DFT results

When Hf3TiCN3 (Pm-3m) is calculated with SevenNet-l3i5 (machine-learned potential), the bulk modulus is 274 GPa. When AgHfPd (P4/nmm) is calculated with PBEsol, the bulk modulus is 140 GPa. We ran PET-OMat-S (machine-learned potential) on SrMgSb (I4/mmm) and found that its bulk modulus is 38 GPa. When SrNi2Al3 (P6/mmm) is calculated with SevenNet-l3i5 (machine-learned potential), the bulk modulus is 84 GPa. When ZrCuAl2 (Cmcm) is calculated with PET-OMat-S (machine-learned potential), the bulk modulus is 115 GPa. We ran PBEsol on NiAgAl2 (R3m) and found that its bulk modulus is 117 GPa. When Zr2InMg (P4/mmm) is calculated with HSE06, the bulk modulus is 79 GPa. When RuCu7 (P4/mmm) is calculated with PBEsol, the bulk modulus is 184 GPa.